Calculated properties

Task: estimate the r2SCANh result for rhombohedral Zn8(SO)(O2)7 in R3.
Answer: magnetic moment 0.00 Bohr magnetons per atom

Q: What does r2SCAN+rVV10 give for Ag2HgGeTeSe3 in Cm?
A: The magnetic moment is 0.00 Bohr magnetons per atom.

Task: estimate the r²SCAN result for NaSrYWO6 in P21.
Answer: magnetic moment 0.00 Bohr magnetons per atom

Task: estimate the r²SCAN result for monoclinic La4NiSi5O18 in Pm (remark: the magnetic order is undecided).
Answer: magnetic moment 0.14 Bohr magnetons per atom

Task: estimate the PBE0 result for Ca3MgTi8F40 in Cm.
Answer: magnetic moment 0.00 Bohr magnetons per atom

Q: What does r²SCAN give for rhombohedral Sc16HfGe15O56 in R-3m?
A: The magnetic moment is 0.00 Bohr magnetons per atom.

Task: estimate the r2SCAN+U result for α-FeSO4.
Answer: magnetic moment 0.00 Bohr magnetons per atom

Task: estimate the r²SCAN result for hexagonal Ce7Rh3 in P6_3mc.
Answer: magnetic moment 0.80 Bohr magnetons per atom

Q: What does r²SCAN give for tetragonal Li2ZnSnS4 in I-4?
A: The magnetic moment is 0.00 Bohr magnetons per atom.

Task: estimate the r²SCAN result for cubic SmTh3N4 in Pm-3m (remark: 4f moments left out).
Answer: magnetic moment 0.00 Bohr magnetons per atom

Q: What does r2SCAN+rVV10 give for AgAlSiSe4 in I-4?
A: The magnetic moment is 0.00 Bohr magnetons per atom.

Task: estimate the r2SCAN+rVV10 result for cubic LiEr3In4 in Im-3m (remark: 4f moments left out).
Answer: magnetic moment 0.00 Bohr magnetons per atom

Task: estimate the r2SCAN+U+rVV10 result for monoclinic Gd2MoO6 (remark: the magnetic order is undecided).
Answer: magnetic moment 0.00 Bohr magnetons per atom

Q: What does r²SCAN give for tetragonal NaMgAs in P4/nmm?
A: The magnetic moment is 0.00 Bohr magnetons per atom.

Q: What does r²SCAN give for monoclinic BaPt2Sb2 in C2/m?
A: The magnetic moment is 0.00 Bohr magnetons per atom.

Task: estimate the r2SCAN+rVV10 result for Y3TaO7 in C2221.
Answer: magnetic moment 0.00 Bohr magnetons per atom